Computed values

3C-silicon carbide (F-43m, cubic), silicon-site boron next to carbon-site boron, 3C polytype, charge -1, spin 1/2, about C3v symmetry, nucleus: Si with 4 C at 1.88 to 1.89 Å, 4.79 Å from the atom with the most spin, mean of 3 alike
functional: DD-PBE0 on HSE06 geometries
remark: the isotropic part lacks core polarization
isotropic HFCC of ²⁹Si: -1.26 MHz
anisotropic HF interaction constant b for ²⁹Si (defined by A∥ = a + 2b): -0.58 MHz

silicon-I, substitutional chlorine, charge 0, spin 1/2, about C1 symmetry, nucleus: Si with 4 Si at 2.35 to 2.36 Å, 6.81 Å from the atom with the most spin
functional: DD-PBE0 on HSE06 geometries
remark: may be spin-contaminated; rough, as it's sensitive to the k-mesh; the isotropic part lacks core polarization
isotropic HFCC of ²⁹Si: 25.8 MHz
anisotropic HF interaction constant b for ²⁹Si (defined by A∥ = a + 2b): 1.74 MHz